First-principles data

Within r2SCAN on r2SCAN+rVV10 geometries, a surface O atom (bonded to 2 Zn, and to Sn of the adsorbate; 0.2 Å above the adsorbate-free surface's top heavy atom) beside the adsorbed product of the step O-SnMe3* + H2O → O-SnMe2(OH)* + CH4 (earlier: SnMe4 binds at O-H and loses Me as CH4) on hydroxylated (0001) surface of wurtzite ZnO with 5.6 bridging OH groups per nm² (coverage = 0.92/nm2) (remark: the slab has an unscreened polarization field; the product may have lower forms) is found to have a Bader effective charge of oxygen in the ground state of -1.27 e and a Bader charge on core-ionised O, counting the hole's positive charge of -0.79 e.
The Cu–N complex (Cu_i–N_O) in monoclinic hafnium oxide (net charge +2, at the O lattice position having 3 Hf atoms 2.04 to 2.14 Å away) was studied in r2SCAN meta-GGA, where its Bader partial charge q on one oxygen atom lying 3.7 Å from the defect center equals -1.29 e, its Bader partial charge q on one oxygen atom lying 3.8 Å from the defect center equals -1.34 e, its Bader partial charge q on one hafnium atom lying 4.2 Å from the defect center equals 2.67 e, its Bader partial charge q on one oxygen atom lying 4.4 Å from the defect center equals -1.34 e and its Bader partial charge q on one oxygen atom lying 5.2 Å from the defect center equals -1.34 e.
Within r2SCAN on r2SCAN+rVV10 geometries, a surface O atom (bonded to H and 3 La; 0.2 Å below the adsorbate-free surface's top heavy atom) beside reacted SiHCl3 (split into Cl2HSi (on O) and Cl (on La)) on hydroxylated hexagonal La2O3(0001) (10.0 OH/nm²) (coverage = 0.83/nm2) (remark: one of several forms of this termination; the surface is metastable, as it has a lower form; other products may be lower; a little less sure, as it converged slowly) is found to have a Bader charge on core-ionised O, counting the hole's positive charge of -0.88 e.
Within r2SCAN on r2SCAN+rVV10 geometries, a surface O atom (bonded to 3 Zr, and to W of the adsorbate; 0.3 Å below the adsorbate-free surface's top heavy atom) beside intact adsorbed WF6 on bare monoclinic ZrO2(-111) (coverage 0.75 per nm²) (remark: at best metastable, as a reacted form is lower) is found to have a Bader effective charge of oxygen in the ground state of -1.18 e and a Bader charge on core-ionised O, counting the hole's positive charge of -0.76 e.
Within r2SCAN on r2SCAN+rVV10 geometries, an O atom (in C5HF6O2; bonded to C, and to Ga of the surface; O-C 1.38 Å, O-surface Ga 1.89 Å) of reacted hexafluoroacetylacetone (enol) (split into C5HF6O2 (on Ga and N) and H (on N)) on bare, unpassivated (10-10) GaN (coverage = 1.01/nm2) (remark: other products may be lower) is found to have a Bader effective charge of oxygen in the ground state of -1.23 e, a Bader charge on core-ionised O, counting the hole's positive charge of -0.72 e and a core-hole-induced increase in the adsorbate's Bader electron count (overestimates CT) of 0.35.
An O atom (bonded to C and Si; accepting an H bond from N, accepting an H bond from O) of intact adsorbed (3-aminopropyl)triethoxysilane on amorphous Al2O3 surface with OH at an areal density of 7.2 nm⁻² (coverage = 0.45/nm2) was studied in r2SCAN on r2SCAN+rVV10 geometries (remark: one small patch, and a learned potential made the glass; the surface is metastable, as it has a lower form), where its Bader effective charge of oxygen in the ground state equals -1.39 e, its Bader charge on core-ionised O, counting the hole's positive charge equals -0.80 e and its core-hole-induced increase in the adsorbate's Bader electron count (overestimates CT) equals 0.08.
Within r2SCAN meta-GGA, the Zn–In complex (ZnGa–InGa) in β-gallium oxide (net charge -1, at the Ga lattice position having 6 O atoms 1.94 to 2.07 Å away) is found to have a Bader partial charge q on one oxygen atom lying 1.4 Å from the defect center of -1.30 e, a Bader partial charge q on one oxygen atom lying 1.5 Å from the defect center of -1.30 e, a Bader partial charge q on one oxygen atom lying 2.4 Å from the defect center of -1.30 e, a Bader partial charge q on one oxygen atom lying 2.5 Å from the defect center of -1.30 e, a Bader partial charge q on one oxygen atom lying 2.6 Å from the defect center of -1.30 e and a Bader partial charge q on one oxygen atom lying 2.7 Å from the defect center of -1.31 e.